First-principles data

At the optB86b-vdW level, MoSSe bilayer, AbA AbA stacked, layers S-Mo-Se (lower) and Se-Mo-S (upper) counted from the bottom (at +2% biaxial strain, sites lettered from the bottom, anions in capitals) (remark: not checked against measurements; sensitive to the choice of valence shells) shows a relative stacking energy (AbA BcB set to zero) of 72.34 meV per unit cell and a vertical distance between the nearest atomic planes of adjacent layers of 3.805 Å.